Calculations on a-Si0.69Al0.31OxNy (N/(N+O) = 0.65) with r2SCAN+rVV10 (remark: a learned potential made the glass; this method failed its lab check; its conductivities tend to be low) yield a Allen-Feldman thermal conductivity (100 K) of 0.495 W/(m K), a Allen-Feldman thermal conductivity (150 K) of 0.796 W/(m K), a Allen-Feldman thermal conductivity (200 K) of 1.03 W/(m K), a Allen-Feldman thermal conductivity (250 K) of 1.20 W/(m K), a Allen-Feldman thermal conductivity (400 K) of 1.50 W/(m K) and a Allen-Feldman thermal conductivity (500 K) of 1.61 W/(m K).
With r2SCAN+rVV10, we obtain for amorphous Si55N22H17O6 at 2.617 g/cm³ (remark: a learned potential made the glass; this method failed its lab check; its conductivities tend to be low) a Allen-Feldman thermal conductivity (100 K) of 0.410 W/(m K), a Allen-Feldman thermal conductivity (150 K) of 0.578 W/(m K), a Allen-Feldman thermal conductivity (200 K) of 0.688 W/(m K), a Allen-Feldman thermal conductivity (250 K) of 0.760 W/(m K), a Allen-Feldman thermal conductivity (400 K) of 0.872 W/(m K) and a Allen-Feldman thermal conductivity (500 K) of 0.906 W/(m K).
Calculations on a-Ga0.4In0.31Hf0.29O1.645 with r2SCAN+rVV10 (remark: a learned potential made the glass; this method failed its lab check; its conductivities tend to be low) yield a Allen-Feldman thermal conductivity (100 K) of 0.425 W/(m K), a Allen-Feldman thermal conductivity (150 K) of 0.565 W/(m K), a Allen-Feldman thermal conductivity (200 K) of 0.665 W/(m K), a Allen-Feldman thermal conductivity (250 K) of 0.736 W/(m K), a Allen-Feldman thermal conductivity (400 K) of 0.849 W/(m K) and a Allen-Feldman thermal conductivity (500 K) of 0.884 W/(m K).
Calculations on amorphous La49Al23Zr16Sc12 oxide with r2SCAN+rVV10 (remark: a learned potential made the glass; this method failed its lab check; its conductivities tend to be low) yield a Allen-Feldman thermal conductivity (600 K) of 0.923 W/(m K).
With r2SCAN+rVV10, we obtain for a-Si0.59Sr0.33Ca0.08OxNy (N/(N+O) = 0.49) (remark: a learned potential made the glass; this method failed its lab check; its conductivities tend to be low) a Allen-Feldman thermal conductivity (100 K) of 0.355 W/(m K), a Allen-Feldman thermal conductivity (150 K) of 0.479 W/(m K), a Allen-Feldman thermal conductivity (200 K) of 0.565 W/(m K), a Allen-Feldman thermal conductivity (250 K) of 0.627 W/(m K), a Allen-Feldman thermal conductivity (400 K) of 0.735 W/(m K) and a Allen-Feldman thermal conductivity (500 K) of 0.772 W/(m K).
Calculations on amorphous Zn60Ga40 oxide with r2SCAN+rVV10 (remark: a learned potential made the glass; this method failed its lab check; its conductivities tend to be low) yield a Allen-Feldman thermal conductivity (600 K) of 0.861 W/(m K).
With r2SCAN+rVV10, we obtain for a-In0.92Sn0.08O1.54 (remark: a learned potential made the glass; this method failed its lab check; its conductivities tend to be low) a Allen-Feldman thermal conductivity (100 K) of 0.461 W/(m K), a Allen-Feldman thermal conductivity (150 K) of 0.606 W/(m K), a Allen-Feldman thermal conductivity (200 K) of 0.705 W/(m K), a Allen-Feldman thermal conductivity (250 K) of 0.772 W/(m K), a Allen-Feldman thermal conductivity (400 K) of 0.872 W/(m K) and a Allen-Feldman thermal conductivity (500 K) of 0.901 W/(m K).
Calculations on a-Si0.51B0.37P0.12O1.875 with r2SCAN+rVV10 (remark: a learned potential made the glass; this method failed its lab check; its conductivities tend to be low) yield a Allen-Feldman thermal conductivity (100 K) of 0.384 W/(m K), a Allen-Feldman thermal conductivity (150 K) of 0.525 W/(m K), a Allen-Feldman thermal conductivity (200 K) of 0.628 W/(m K), a Allen-Feldman thermal conductivity (250 K) of 0.706 W/(m K), a Allen-Feldman thermal conductivity (400 K) of 0.856 W/(m K) and a Allen-Feldman thermal conductivity (500 K) of 0.915 W/(m K).